DFT results

Be on Si's site next to Ti on Si's site in 4H-SiC (space group P63mc) (on the hexagonal site of Si and the quasi-cubic site of Si, net spin 2 μB at charge 0 and 1 μB at charge -1) was studied in hybrid DFT (HSE06) (remark: the spin is unsure; the carrier changes its orbital on the way; from an extrapolated curve; such barriers missed their lab check, and real ones can be far lower), where its classical capture barrier from the configuration-coordinate curves (electron capture at charge 0) equals 1.93 eV and its classical capture barrier from the configuration-coordinate curves (hole capture at charge -1) equals 0.01 eV.
Within hybrid DFT (HSE06), Al incorporated on the Ge sublattice in alpha-quartz germanium(IV) oxide (spin state with total moment 1 μB for defect charge 0 and 0 μB for defect charge -1) (remark: the carrier moves to other atoms on the way, and a lower barrier may exist; such barriers missed their lab check, and real ones can be far lower) is found to have a classical capture barrier from the configuration-coordinate curves (hole capture at charge -1) of 0.29 eV and a Marcus capture barrier (hole capture at charge -1) of 0.04 eV.
Within DFT (r2SCAN), a complex of Ga incorporated on the Al sublattice and an Al monovacancy in wurtzite aluminium nitride (spin state with total moment 2 μB for defect charge +1 and 3 μB for defect charge 0) (remark: may be a broken-symmetry spin state; such barriers missed their lab check, and real ones can be far lower) is found to have a classical capture barrier from the configuration-coordinate curves (hole capture at charge 0) of 0.00 eV and a Marcus capture barrier (hole capture at charge 0) of 0.00 eV.
Within HISS, an Al monovacancy in θ-aluminum(III) oxide (at the Al site with 4 O neighbors (average distance 1.77 Å), spin moment 1 μB in the -2 charge state and 0 μB in the -3 charge state) (remark: an unsure charge correction; such barriers missed their lab check, and real ones can be far lower) is found to have a classical capture barrier from the configuration-coordinate curves (electron capture at charge -2) of 1.70 eV, a Marcus capture barrier (electron capture at charge -2) of 1.55 eV and a Marcus capture barrier (hole capture at charge -3) of 0.35 eV.
Within DFT (r2SCAN), Pt incorporated on the Zr sublattice in monoclinic zirconium(IV) oxide (space group P2<sub>1</sub>/c) (spin state with total moment 0 μB for defect charge -2 and 1 μB for defect charge -3) (remark: one charge is never the lowest (negative U); one charge would lose its carrier to a band; from an extrapolated curve; such barriers missed their lab check, and real ones can be far lower) is found to have a classical capture barrier from the configuration-coordinate curves (electron capture at charge -2) of 0.35 eV and a Marcus capture barrier (electron capture at charge -2) of 0.36 eV.
A vacancy of B in BN (space group F-43m) (net spin 3 μB at charge 0 and 2 μB at charge -1) was studied in DFT (r2SCAN) (remark: such barriers missed their lab check, and real ones can be far lower), where its classical capture barrier from the configuration-coordinate curves (hole capture at charge -1) equals 1.11 eV and its Marcus capture barrier (hole capture at charge -1) equals 1.02 eV.
Vanadium (V, which isn't a vacancy) on Zn's site in zinc-blende ZnS (space group F-43m) (net spin 2 μB at charge +1 and 3 μB at charge 0) was studied in DFT (r2SCAN) (remark: from an extrapolated curve; such barriers missed their lab check, and real ones can be far lower), where its classical capture barrier from the configuration-coordinate curves (electron capture at charge +1) equals 0.39 eV.
Hf on Ga's site next to a vacancy of Ga in beta-Ga2O3 (space group C2/m) (on the Ga site with 4 O neighbours at a mean 1.84 Å and the Ga site with 4 O neighbours at a mean 1.84 Å, net spin 2 μB at charge +2 and 1 μB at charge +1) was studied in DFT (r2SCAN) (remark: the spin is unsure; one charge is never the lowest (negative U); the pair isn't bound at some charges; one vibration describes it poorly; from an extrapolated curve; such barriers missed their lab check, and real ones can be far lower), where its classical capture barrier from the configuration-coordinate curves (electron capture at charge +2) equals 0.04 eV.